Task: estimate the HSE06 (partly with r²SCAN force constants) + T-matrix and Boltzmann transport result for the point defect Ba_C in 4H-carborundum (P6₃mc) (4H polytype, hexagonal carbon site, q = +2, 2 unpaired spins, without phonon-carrier scattering, defect density 1e20 cm⁻³, orientation-averaged) (remark: the same calculation in r2SCAN missed its lab check on dopants that give free carriers; leaves out scattering by the defect's spin or reorientation; from a small supercell, whose images affect the defect strongly).
Answer: lattice thermal conductivity at 300 K (with only the defect's mass change) 154 W/(m K)

Task: estimate the HSE06 (partly with r²SCAN force constants) + T-matrix and Boltzmann transport result for the point defect Taᵢ in c-boron monophosphide (q = +1, n_def = 1 × 10²⁰ cm⁻³, no scattering by free carriers) (remark: the same calculation in r2SCAN missed its lab check on dopants that give free carriers; from a small supercell, whose images affect the defect strongly).
Answer: lattice thermal conductivity at 300 K (free paths limited by boundaries to 20 nm) 20.3 W/(m K), lattice thermal conductivity at 300 K (free paths limited by boundaries to 100 nm) 33.7 W/(m K) and lattice thermal conductivity at 300 K (free paths limited by boundaries to 1000 nm) 44.1 W/(m K)

Q: What does PBEsol (partly with r²SCAN force constants) + T-matrix and Boltzmann transport give for interstitial P in zinc-blende AlAs (F-43m) (charge -1, no free-carrier scattering) (remark: the same calculation in r2SCAN missed its lab check on dopants that give free carriers; the defect's scattering is probably a little low; from a small supercell, whose images affect the defect strongly)?
A: The lattice thermal conductivity at 300 K (1e17 defects/cm³) is 70.3 W/(m K), the lattice thermal conductivity at 300 K (1e18 defects/cm³) is 67.9 W/(m K), the lattice thermal conductivity at 300 K (1e19 defects/cm³) is 53.6 W/(m K), the lattice thermal conductivity at 300 K (1e20 defects/cm³) is 24.5 W/(m K) and the lattice thermal conductivity at 300 K (1e21 defects/cm³) is 8.19 W/(m K).

Q: What does PBEsol (partly with r²SCAN force constants) + T-matrix and Boltzmann transport give for the point defect H_Te in zinc-blende ZnTe (q = +1, H relaxed into a vacancy–H_i-like complex, phonon–electron scattering omitted, n_def = 1 × 10^20 cm^-3) (remark: the same calculation in r2SCAN missed its lab check on dopants that give free carriers; the defect's scattering is probably a little low)?
A: The lattice thermal conductivity at 300 K (free paths limited by boundaries to 20 nm) is 1.96 W/(m K), the lattice thermal conductivity at 300 K (free paths limited by boundaries to 100 nm) is 3.22 W/(m K) and the lattice thermal conductivity at 300 K (free paths limited by boundaries to 1000 nm) is 5.16 W/(m K).

Q: What does r²SCAN + T-matrix and Boltzmann transport give for W on C's site in C (Fd-3m) (charge +2, W relaxed off the site, no free-carrier scattering) (remark: this method missed its lab check on dopants that give free carriers; rough, as it's largely extrapolated to long waves)?
A: The lattice thermal conductivity at 300 K (1e21 defects/cm³) is 71.4 W/(m K).

Q: What does PBEsol (partly with r²SCAN force constants) + T-matrix and Boltzmann transport give for As on Se's site in zinc-blende ZnSe (F-43m) (charge -1, no free-carrier scattering, 1e20 defects/cm³) (remark: the same calculation in r2SCAN missed its lab check on dopants that give free carriers; the defect's scattering is probably a little low; the change in the bonds probably reaches beyond the atoms calculated)?
A: The lattice thermal conductivity at 300 K (with only the defect's force-constant change) is 17.3 W/(m K).

Task: estimate the HSE06 (partly with r²SCAN force constants) + T-matrix and Boltzmann transport result for the point defect Co_Sn in cassiterite (tin(IV) oxide) (uncharged, spin moment 1 μB per defect, 1e20 defects per cm³) (remark: the same calculation in r2SCAN missed its lab check; leaves out scattering by the defect's spin or reorientation).
Answer: lattice thermal conductivity at 300 K (perpendicular to c) 35.1 W/(m K) and lattice thermal conductivity at 300 K (along c) 50.1 W/(m K)

Task: estimate the HSE06 (partly with r²SCAN force constants) + T-matrix and Boltzmann transport result for the point defect B_In in c-diindium trioxide (C2-symmetric In site, q = +3, 1 unpaired electron(s), off-centre B, no free-carrier scattering, 1×10²⁰ cm⁻³) (remark: the same calculation in r2SCAN missed its lab check on dopants that give free carriers; the defect's scattering is probably a little low; leaves out scattering by the defect's spin or reorientation).
Answer: lattice thermal conductivity at 300 K (with only the defect's force-constant change) 9.12 W/(m K)

Task: estimate the HSE06 (partly with r²SCAN force constants) + T-matrix and Boltzmann transport result for the point defect Sr_Si in beta-trisilicon tetranitride (charge state -2, off-site Sr (interstitial–vacancy-like), free-carrier scattering neglected, defect concentration 1×10²⁰ cm⁻³, directionally averaged) (remark: the same calculation in r2SCAN missed its lab check on dopants that give free carriers; this method makes the pure crystal's conductivity far too high).
Answer: lattice thermal conductivity at 300 K (with only the defect's mass change) 106 W/(m K)

Q: What does HSE06 (partly with r²SCAN force constants) + T-matrix and Boltzmann transport give for the point defect Mg_Si in zinc-blende GeSi (ordered structure, neutral charge state, 2 unpaired electrons) (remark: the same calculation in r2SCAN missed its lab check; leaves out scattering by the defect's spin or reorientation; the change in the bonds probably reaches beyond the atoms calculated; rough, as its electronic state depends on the k-points; the real, disordered material conducts heat much less well)?
A: The lattice thermal conductivity at 300 K (1e17 defects/cm³) is 132 W/(m K), the lattice thermal conductivity at 300 K (1e18 defects/cm³) is 124 W/(m K), the lattice thermal conductivity at 300 K (1e19 defects/cm³) is 91.7 W/(m K), the lattice thermal conductivity at 300 K (1e20 defects/cm³) is 42.7 W/(m K) and the lattice thermal conductivity at 300 K (1e21 defects/cm³) is 14.6 W/(m K).

Q: What does r²SCAN + T-matrix and Boltzmann transport give for the point defect Pt_Al in corundum (aluminum(III) oxide) (off-site Pt, q = -3, direction-averaged, carrier scattering not included) (remark: this method missed its lab check on dopants that give free carriers; the defect's scattering is probably a little low; may not be converged in the phonon mesh)?
A: The lattice thermal conductivity at 300 K (1e17 defects/cm³) is 39.4 W/(m K), the lattice thermal conductivity at 300 K (1e18 defects/cm³) is 38.8 W/(m K), the lattice thermal conductivity at 300 K (1e19 defects/cm³) is 34.3 W/(m K) and the lattice thermal conductivity at 300 K (1e20 defects/cm³) is 20.0 W/(m K).

Q: What does PBEsol (partly with r²SCAN force constants) + T-matrix and Boltzmann transport give for the point defect C_O in monoclinic gallium sesquioxide (threefold O site with two tetrahedral Ga neighbors, charge -1, 1 unpaired electron(s), no free-carrier scattering, 1×10²⁰ cm⁻³, direction-averaged) (remark: the same calculation in r2SCAN missed its lab check on dopants that give free carriers; the defect's scattering is probably a little low; leaves out scattering by the defect's spin or reorientation)?
A: The lattice thermal conductivity at 300 K (with only the defect's force-constant change) is 16.0 W/(m K).

Task: estimate the HSE06 (partly with r²SCAN force constants) + T-matrix and Boltzmann transport result for the point defect Oᵢ in wurtzite indium mononitride (orientation-averaged, 1E20 defects/cm3, defect charge +1 e, 1 unpaired e⁻, free-carrier scattering not included) (remark: the same calculation in r2SCAN missed its lab check on dopants that give free carriers; the defect's scattering is probably a little low; leaves out scattering by the defect's spin or reorientation; from a small supercell, whose images affect the defect strongly; rough, as an atom is too loosely held to be harmonic).
Answer: lattice thermal conductivity at 300 K (free paths limited by boundaries to 20 nm) 10.1 W/(m K), lattice thermal conductivity at 300 K (free paths limited by boundaries to 100 nm) 22.0 W/(m K) and lattice thermal conductivity at 300 K (free paths limited by boundaries to 1000 nm) 41.0 W/(m K)

Q: What does r²SCAN + T-matrix and Boltzmann transport give for the point defect Taᵢ in elemental silicon-I (defect charge +2, spin moment 3 μB, concentration 1·10²⁰ cm⁻³, neglecting scattering by free electrons and holes) (remark: this method missed its lab check on dopants that give free carriers; leaves out scattering by the defect's spin or reorientation)?
A: The lattice thermal conductivity at 300 K (with only the defect's force-constant change, as if it had no mass) is 109 W/(m K).

Task: estimate the HSE06 (partly with r²SCAN force constants) + T-matrix and Boltzmann transport result for Cu on the B site in zinc-blende boron nitride (charge state -1, 1 unpaired electron, free-carrier scattering neglected, defect concentration 1 × 10²⁰ cm⁻³) (remark: the same calculation in r2SCAN missed its lab check on dopants that give free carriers; the defect's scattering is probably a little low; leaves out scattering by the defect's spin or reorientation; rough, as its electronic state depends on the k-points; the force constants are rough).
Answer: lattice thermal conductivity at 300 K (free paths limited by boundaries to 20 nm) 52.4 W/(m K), lattice thermal conductivity at 300 K (free paths limited by boundaries to 100 nm) 111 W/(m K) and lattice thermal conductivity at 300 K (free paths limited by boundaries to 1000 nm) 164 W/(m K)

Task: estimate the PBEsol (partly with r²SCAN force constants) + T-matrix and Boltzmann transport result for the point defect P_Al in zinc-blende aluminium antimonide (defect charge +1, spin moment 1 μB, 1×10²⁰ defects per cm³, phonon-electron scattering not included) (remark: the same calculation in r2SCAN missed its lab check on dopants that give free carriers; the defect's scattering is probably a little low; leaves out scattering by the defect's spin or reorientation; from a small supercell, whose images affect the defect strongly).
Answer: lattice thermal conductivity at 300 K (with only the defect's force-constant change) 22.4 W/(m K)

Q: What does r²SCAN + T-matrix and Boltzmann transport give for the point defect Cu_Mg in magnesium monoxide (Fm3̄m) (charge state q = 0, spin S = 1/2) (remark: this method missed its lab check; leaves out scattering by the defect's spin or reorientation)?
A: The lattice thermal conductivity at 300 K (1e17 defects/cm³) is 53.8 W/(m K), the lattice thermal conductivity at 300 K (1e18 defects/cm³) is 53.6 W/(m K), the lattice thermal conductivity at 300 K (1e19 defects/cm³) is 52.0 W/(m K), the lattice thermal conductivity at 300 K (1e20 defects/cm³) is 42.9 W/(m K) and the lattice thermal conductivity at 300 K (1e21 defects/cm³) is 22.5 W/(m K).

Task: estimate the r²SCAN + T-matrix and Boltzmann transport result for the point defect Fe_Al in 2H-aluminium nitride (charge state +2, 3 unpaired electrons, free-carrier scattering neglected, defect concentration 1 × 10²⁰ cm⁻³, directionally averaged) (remark: this method missed its lab check on dopants that give free carriers; the defect's scattering is probably a little low; leaves out scattering by the defect's spin or reorientation; rough, as its electronic state depends on the k-points; the force constants are rough).
Answer: lattice thermal conductivity at 300 K (free paths limited by boundaries to 20 nm) 25.8 W/(m K), lattice thermal conductivity at 300 K (free paths limited by boundaries to 100 nm) 48.2 W/(m K) and lattice thermal conductivity at 300 K (free paths limited by boundaries to 1000 nm) 74.9 W/(m K)

Task: estimate the r²SCAN + T-matrix and Boltzmann transport result for the point defect P_O in monoclinic hafnium(IV) oxide (P2₁/c) (threefold-coordinated O site, charge state -1, P displaced off the lattice site, phonon–free-carrier scattering omitted, 1×10^20 defects per cm³, lattice axes ordered a < b < c) (remark: this method missed its lab check on dopants that give free carriers; the defect's scattering is probably a little low; the host's anharmonic force constants fit less well than usual).
Answer: lattice thermal conductivity at 300 K (along a) 10.2 W/(m K), lattice thermal conductivity at 300 K (along b) 11.2 W/(m K) and lattice thermal conductivity at 300 K (perpendicular to a and b) 8.85 W/(m K)

Q: What does r²SCAN + T-matrix and Boltzmann transport give for Co on Zn's site in ZnInGaO4 (R3m) (ordered model, neutral, 3 unpaired electrons, averaged over directions) (remark: this method missed its lab check; leaves out scattering by the defect's spin or reorientation; the real, disordered material conducts heat much less well)?
A: The lattice thermal conductivity at 300 K (1e17 defects/cm³) is 24.0 W/(m K), the lattice thermal conductivity at 300 K (1e18 defects/cm³) is 24.0 W/(m K), the lattice thermal conductivity at 300 K (1e19 defects/cm³) is 24.0 W/(m K), the lattice thermal conductivity at 300 K (1e20 defects/cm³) is 23.8 W/(m K) and the lattice thermal conductivity at 300 K (1e21 defects/cm³) is 22.2 W/(m K).

Q: What does HSE06 (partly with r²SCAN force constants) + T-matrix and Boltzmann transport give for the point defect Nᵢ in α-beryllium monoxide (charge state -1, free-carrier scattering neglected, directionally averaged) (remark: the same calculation in r2SCAN missed its lab check on dopants that give free carriers; the defect's scattering is probably a little low)?
A: The lattice thermal conductivity at 300 K (1e17 defects/cm³) is 382 W/(m K), the lattice thermal conductivity at 300 K (1e18 defects/cm³) is 375 W/(m K), the lattice thermal conductivity at 300 K (1e19 defects/cm³) is 325 W/(m K), the lattice thermal conductivity at 300 K (1e20 defects/cm³) is 164 W/(m K) and the lattice thermal conductivity at 300 K (1e21 defects/cm³) is 50.0 W/(m K).

Q: What does r²SCAN + T-matrix and Boltzmann transport give for the point defect Mn_Zn in zincite (zinc monoxide) (neutral defect with 5 unpaired electrons, concentration 1 × 10²⁰ cm⁻³) (remark: this method missed its lab check; leaves out scattering by the defect's spin or reorientation)?
A: The lattice thermal conductivity at 300 K (perpendicular to c) is 44.3 W/(m K) and the lattice thermal conductivity at 300 K (along c) is 48.6 W/(m K).

Task: estimate the r²SCAN + T-matrix and Boltzmann transport result for H on Sb's site in zinc-blende GaSb (F-43m) (neutral, H relaxed off the site, like an interstitial beside a vacancy, 1e20 defects/cm³) (remark: this method missed its lab check; rough, as an atom is too loosely held to be harmonic).
Answer: lattice thermal conductivity at 300 K (free paths limited by boundaries to 20 nm) 2.62 W/(m K), lattice thermal conductivity at 300 K (free paths limited by boundaries to 100 nm) 4.00 W/(m K) and lattice thermal conductivity at 300 K (free paths limited by boundaries to 1000 nm) 5.78 W/(m K)

Q: What does PBEsol (partly with r²SCAN force constants) + T-matrix and Boltzmann transport give for the point defect Alᵢ in hexagonal gallium mononitride (q = +1, n_def = 1 × 10²⁰ cm⁻³, no scattering by free carriers) (remark: the same calculation in r2SCAN missed its lab check on dopants that give free carriers; the defect's scattering is probably a little low; rough, as an atom is too loosely held to be harmonic)?
A: The lattice thermal conductivity at 300 K (perpendicular to c) is 82.3 W/(m K) and the lattice thermal conductivity at 300 K (along c) is 81.4 W/(m K).